First-principles data

According to PBEsol, TiCrMo (Imma) has a volume of 14.7 Å^3/atom.
According to r²SCAN, orthorhombic HfMoTaW (Cmm2) (on the lattice of TiTaWMo) has a mean NN distance of 2.707 Å and an average Hf-site bond length (14 nearest neighbors) of 2.978 Å.
According to r²SCAN, orthorhombic ordered In$_{0.25}$Al$_{0.75}$N (Amm2) has a ρ of 4.495 g/cm3, a mean NN distance of 1.917 Å, a cell length a of 3.193 Å, a b-axis length of 6.420 Å, a length of lattice vector c of 9.076 Å and an average N-site bond length (4 nearest neighbors) of 1.965 Å.
At the PET-OMAD-S (machine-learned potential) level, NaLaSe2 (P-3m1) shows a single-crystal elastic constant C44 of 18.68 GPa, an isotropic Poisson ratio (VRH) of 0.275, a longitudinal wave speed c$_L$ in a polycrystal of 3.425 km s⁻¹, a polycrystalline shear wave velocity of 1.909 km s⁻¹ and a Debye temperature from elastic wave velocities of 207.2 K.
According to HSE06, trigonal Al$_2$IrPt$_2$ (P-3m1) (at 20 GPa) has a mean density of states in a window of roughly ±0.2 eV centred on E$_F$ of 0.185 states/eV per atom.
According to PBEsol, trigonal CaO$_6$PtW (P312) (remark: doubtful) has an effective mass of electrons of 3.47 mₑ.
According to r²SCAN, tetragonal As$_2$BaNbNi (I-4m2) has a (ρλ)_c of 30.77 10⁻¹⁶ Ω m².
At the r²SCAN level, rhombohedral Be$_3$S$_5$Zn$_2$ (R3m) shows a volume of 16.5 Å^3/atom.
At the r2SCAN-L level, TiMo3S6Te2 (P3m1) (remark: doubtful: it includes the strain energy of another functional's geometry) shows an enthalpy of formation of -0.84 eV/atom.
At the r²SCAN level, trigonal ordered In$_{0.5}$Al$_{0.5}$P$_{0.5}$As$_{0.5}$ (P3m1) (at 1 GPa) (remark: without LO-TO splitting) shows a highest optical phonon frequency at Γ of 420 cm-1.
At the WC level, tetragonal Pd$_4$Ru$_2$Sc$_3$Zr$_3$ (I4/mmm) shows a mean density of states in a window of roughly ±0.4 eV centred on E$_F$ of 0.682 states/eV per atom.
At the vdW-DF3-opt2 level, cubic Cl$_6$Cs$_2$IrNa (Fm-3m) (-0.8% uniaxial strain along [110]) shows an E(ε) − E(0) of 0.210 meV/atom and a uniaxial stress (tension positive) of -0.302 GPa.
According to PBEsol+SOC, tetragonal Ag$_8$Mo (I4/mmm) has a mean density of states in a window of roughly ±0.2 eV centred on E$_F$ of 0.513 states/eV per atom, a maximum site-projected spin moment of 2.543 μ_B and a maximum on-site orbital magnetic moment (absolute value) of 0.044 μ_B.
According to PBEsol+D4, trigonal Li$_6$OTe$_2$ (P-3m1) has a B$_0$ of 37 GPa.
At the rVV10 level, tetragonal HfSe (P4/nmm) shows a theoretical E$_{gap}$ of 0.00 eV.
According to rMS-RPBEl, tetragonal AuCdCs$_2$I (P4/nmm) (at 8 GPa) has a mean density of states in a window of roughly ±0.2 eV centred on E$_F$ of 0.176 states/eV per atom.
At the HSE06 level, trigonal Ta$_5$W (P-3m1) shows a mean density of states in a window of roughly ±0.2 eV centred on E$_F$ of 0.816 states/eV per atom.
At the optB86b-vdW level, Au4AgIn (C2/m) (+0.8% uniaxial strain along [001]) shows a mean density of states in a window of roughly ±0.2 eV centred on E$_F$ of 0.319 states/eV per atom.
At the r²SCAN level, orthorhombic HfSe$_4$Sn (Cmmm) shows a ρ of 6.361 g/cm3, a mean NN distance of 2.641 Å, a cell length a of 8.930 Å, a b-axis length of 9.098 Å, a length of lattice vector c of 3.940 Å and an average Se-site bond length (3 nearest neighbors) of 2.677 Å.
At the PBEsol level, tetragonal Co$_2$HfSi$_2$ (I4/mmm) (+1.2% shear strain between [100] and [001]) (remark: without LO-TO splitting) shows a highest optical phonon frequency at Γ of 533 cm-1.
At the PET-MAD-S 1.6 (machine-learned potential) level, PbZn4Te3Se2 (C2/m) shows an enthalpy of formation of -0.36 eV/atom.
According to SCAN, Fe3Al2Sn (P-3m1) has a mean density of states in a window of roughly ±0.2 eV centred on E$_F$ of 0.519 states/eV per atom, a spin polarization ratio near the Fermi energy of -46.52 % and a maximum site-projected spin moment of 2.196 μ_B.
According to r²SCAN, tetragonal Ga$_2$LaY (P4/mmm) has an enthalpy of formation of -0.66 eV/atom.
At the HSE06 level, Mn2N (Pnnm) (remark: doubtful: it relaxed to a cell whose proportions differ from the given one's by over 8%) shows a volume of 13.6 Å^3/atom.